Crystal, Symmetry, Method, Result
SrMnO(BO3), Pnma, r2SCAN+U, mean atoms-in-molecules (AIM) charge on Sr 1.65 e; mean atoms-in-molecules (AIM) charge on Mn 1.83 e; mean atoms-in-molecules (AIM) charge on B 2.40 e; mean atoms-in-molecules (AIM) charge on O -1.47 e
BiLaO3, P21/m, r2SCAN meta-GGA, mean atoms-in-molecules (AIM) charge on La 2.16 e; mean atoms-in-molecules (AIM) charge on Bi 1.77 e; mean atoms-in-molecules (AIM) charge on O -1.31 e
AlCo6Si, P4/mmm, r2SCAN meta-GGA, mean atoms-in-molecules (AIM) charge on Co -0.37 e; mean atoms-in-molecules (AIM) charge on Al 1.96 e; mean atoms-in-molecules (AIM) charge on Si 0.23 e
MoKCs2F6, Fm-3m, r2SCAN+U, mean atoms-in-molecules (AIM) charge on Cs 0.92 e; mean atoms-in-molecules (AIM) charge on K 0.89 e; mean atoms-in-molecules (AIM) charge on Mo 2.14 e; mean atoms-in-molecules (AIM) charge on F -0.81 e
InPd, Cmcm, r2SCAN meta-GGA, mean atoms-in-molecules (AIM) charge on Pd -0.61 e; mean atoms-in-molecules (AIM) charge on In 0.61 e
InRhY4, F-43m, r2SCAN meta-GGA, mean atoms-in-molecules (AIM) charge on Y 1.15 e; mean atoms-in-molecules (AIM) charge on Rh -2.78 e; mean atoms-in-molecules (AIM) charge on In -1.71 e
CrZnMg6O8, P4/mmm, r2SCAN+U, mean atoms-in-molecules (AIM) charge on Mg 1.75 e; mean atoms-in-molecules (AIM) charge on Zn 1.29 e; mean atoms-in-molecules (AIM) charge on Cr 1.42 e; mean atoms-in-molecules (AIM) charge on O -1.65 e
Sr8Sb5Br, I-4, r2SCAN+rVV10, mean atoms-in-molecules (AIM) charge on Sr 1.39 e; mean atoms-in-molecules (AIM) charge on Sb -2.03 e; mean atoms-in-molecules (AIM) charge on Br -0.93 e
AgCmSe2, P-421m, r2SCAN+rVV10, mean atoms-in-molecules (AIM) charge on Ag 0.27 e; mean net atomic charge of curium from Bader analysis 1.77 e; mean atoms-in-molecules (AIM) charge on Se -1.02 e
SrCs2GeCl6, Fm-3m, r2SCAN+rVV10, mean atoms-in-molecules (AIM) charge on Cs 0.89 e; mean atoms-in-molecules (AIM) charge on Sr 1.59 e; mean atoms-in-molecules (AIM) charge on Ge 1.22 e; mean atoms-in-molecules (AIM) charge on Cl -0.77 e
NbLi2F6, P-31m, r2SCAN meta-GGA, mean atoms-in-molecules (AIM) charge on Li 0.92 e; mean atoms-in-molecules (AIM) charge on Nb 2.75 e; mean atoms-in-molecules (AIM) charge on F -0.77 e
NiFe2, P-3m1, r2SCAN meta-GGA, mean atoms-in-molecules (AIM) charge on Fe 0.12 e; mean atoms-in-molecules (AIM) charge on Ni -0.23 e
Ti2CaSrGe2O10, P21, r2SCAN meta-GGA, mean atoms-in-molecules (AIM) charge on Sr 1.65 e; mean atoms-in-molecules (AIM) charge on Ca 1.65 e; mean atoms-in-molecules (AIM) charge on Ti 2.38 e; mean atoms-in-molecules (AIM) charge on Ge 2.45 e; mean atoms-in-molecules (AIM) charge on O -1.30 e
La4As2Cl3, P-3m1, r2SCAN+rVV10, mean atoms-in-molecules (AIM) charge on La 1.58 e; mean atoms-in-molecules (AIM) charge on As -1.85 e; mean atoms-in-molecules (AIM) charge on Cl -0.87 e
Hf6NiTe2, P-62m, r2SCAN meta-GGA, mean atoms-in-molecules (AIM) charge on Hf 0.91 e; mean atoms-in-molecules (AIM) charge on Ni -2.01 e; mean atoms-in-molecules (AIM) charge on Te -1.74 e
In2Ir4SrGe4, I-42m, r2SCAN meta-GGA, mean atoms-in-molecules (AIM) charge on Sr 1.42 e; mean atoms-in-molecules (AIM) charge on Ir -1.02 e; mean atoms-in-molecules (AIM) charge on In 0.67 e; mean atoms-in-molecules (AIM) charge on Ge 0.33 e
CuIrLi2H6, P-3m1, r2SCAN meta-GGA, mean atoms-in-molecules (AIM) charge on Li 0.90 e; mean atoms-in-molecules (AIM) charge on Ir -0.21 e; mean atoms-in-molecules (AIM) charge on Cu 0.41 e; mean atoms-in-molecules (AIM) charge on H -0.33 e
Al2Ga3La2, Cmcm, r2SCAN meta-GGA, mean atoms-in-molecules (AIM) charge on La 1.34 e; mean atoms-in-molecules (AIM) charge on Ga -1.12 e; mean atoms-in-molecules (AIM) charge on Al 0.34 e
AuAgMg2, Fm-3m, r2SCAN meta-GGA, mean atoms-in-molecules (AIM) charge on Mg 1.59 e; mean atoms-in-molecules (AIM) charge on Ag -1.09 e; mean atoms-in-molecules (AIM) charge on Au -2.09 e
Ca2VIr3, P63/mmc, r2SCAN meta-GGA, mean atoms-in-molecules (AIM) charge on Ca 1.32 e; mean atoms-in-molecules (AIM) charge on V 1.07 e; mean atoms-in-molecules (AIM) charge on Ir -1.24 e
C6H20Cl4N4, C2/m, r2SCAN+rVV10, mean atoms-in-molecules (AIM) charge on C 0.17 e; mean atoms-in-molecules (AIM) charge on H 0.33 e; mean atoms-in-molecules (AIM) charge on N -1.13 e; mean atoms-in-molecules (AIM) charge on Cl -0.76 e
Sm2Ni3Si5, Ibam, r2SCAN meta-GGA, mean atoms-in-molecules (AIM) charge on Sm 1.51 e; mean atoms-in-molecules (AIM) charge on Ni -0.74 e; mean atoms-in-molecules (AIM) charge on Si -0.16 e
Be2SeS, I-42d, r2SCAN meta-GGA, mean atoms-in-molecules (AIM) charge on Be 1.66 e; mean atoms-in-molecules (AIM) charge on Se -1.61 e; mean atoms-in-molecules (AIM) charge on S -1.70 e
NiRaAtO6, C2, r2SCAN+U, mean atoms-in-molecules (AIM) charge on Ra 1.75 e; mean atoms-in-molecules (AIM) charge on Ni 1.48 e; mean atoms-in-molecules (AIM) charge on At 3.26 e; mean atoms-in-molecules (AIM) charge on O -1.08 e